compound & symmetry & system & functional & remark & result \\
\hline
α-PbO$_2$ & - & Y substitutional on Pb (YPb), 1 out of 8 & r²SCAN & - & net spin moment of the cell 1 μB; largest spin moment on one atom 0.163 μB \\
rhombohedral HgBiAs & R3m & (11$\bar{2}$0) facet, t$_{film}$ = 10.0 Å & GGA-PBEsol & - & surface energy 0.35 J/m2 \\
orthorhombic MgCdO$_2$ & Pmmn & (001) facet, t$_{film}$ = 12.8 Å & HISS & - & calculated band gap 2.30 eV \\
tetragonal Ba$_3$NiO$_5$ & I4/mcm & N substitutional on O (NO) (next to 6 Ba), 1 out of 20 & r²SCAN & - & lattice constant a 7.293 Å; lattice constant c 11.58 Å; mean distance from the doped site to its 6 nearest neighbours 2.859 Å; change in volume per atom 0.568 % \\
orthorhombic Ca$_2$HfO$_4$ & Pbam & (100) facet, t$_{film}$ = 5.7 Å & HSE & - & electron affinity 2.92 eV \\
monoclinic Ga$_3$B$_{15}$P$_{16}$O$_2$ & Cm & near configuration & r²SCAN & - & density of states within about 0.4 eV of the Fermi level 0.037 states/eV per atom \\
LiSr3TaO6 & R-3c & - & revM11 & - & calculated widest gap near the Fermi level 10.74 eV; calculated gap between filled and empty levels 10.74 eV \\
In4AlP4Sb & I-4m2 & (100) surface, 8.4 Å film & PET-OMat-S (machine-learned potential) & - & surface energy 0.51 J/m2 \\
hexagonal Mg$_2$LaZnP$_3$ & P6$_3$/mmc & As substitutional on P (AsP) (3-fold site), 1 out of 18 & r²SCAN-L & doubtful: it includes the strain energy of another functional's geometry & substitution energy 0.10 eV \\
MoFe4Pt & F-43m & Mn substituting for Mo, 1 in 4 & GGA-PBEsol & doubtful & substitution energy 1.52 eV \\
MgY2Sn9 & P4/mmm & neutral Y vacancy, 24-atom cell, from the pure elements & MACE-MPA-0 (machine-learned potential) & - & formation energy 2.00 eV \\
tetragonal WRu$_5$Si$_4$ & P4/mmm & Pd substitutional on Ru (PdRu) (8-fold site), x_Pd = 10% & r²SCAN & - & lattice constant a 2.890 Å; lattice constant c 15.52 Å; mean distance from the doped site to its 8 nearest neighbours 2.581 Å; change in volume per atom 1.338 % \\